r²SCAN run on Cu1 Rh1 Se4 [P2/m, no. 10] finished: nearest-neighbour Cu–Se distance = 2.37 angstrom, Se–Se nearest-neighbor distance = 2.44 angstrom, nearest-neighbour Rh–Se distance = 2.48 angstrom
r²SCAN run on Tc2P3 [C2/m] finished: P–P nearest-neighbor distance = 2.23 angstrom, nearest-neighbour Tc–P distance = 2.29 angstrom
r²SCAN run on Au3 Ba5 [I4/mcm, no. 140] finished: Au–Au nearest-neighbor distance = 2.95 angstrom, nearest-neighbour Ba–Au distance = 3.43 angstrom
r²SCAN run on B3 Sn1 Ta4 [P63/mmc, no. 194] finished: nearest-neighbour Ta–B distance = 2.23 angstrom, nearest-neighbour Ta–Sn distance = 2.95 angstrom
r²SCAN run on Au1 Rh6 Zn5 [Immm, no. 71] finished: nearest-neighbour Rh–Zn distance = 2.56 angstrom, nearest-neighbour Rh–Au distance = 2.68 angstrom
r2SCAN+U run on Ag2 F8 Fe1 Sr1 [P2/m, no. 10] finished: nearest-neighbour Fe–F distance = 1.95 angstrom, nearest-neighbour Ag–F distance = 2.25 angstrom, nearest-neighbour Sr–F distance = 2.43 angstrom
r²SCAN run on Ca1 Ge1 O5 Zr1 [P-1, no. 2] finished: nearest-neighbour Ge–O distance = 1.74 angstrom, nearest-neighbour Zr–O distance = 2.02 angstrom, nearest-neighbour Ca–O distance = 2.27 angstrom
r²SCAN run on In1 O4 Sb1 [Cmmm, no. 65] finished: nearest-neighbour Sb–O distance = 1.94 angstrom, nearest-neighbour In–O distance = 2.11 angstrom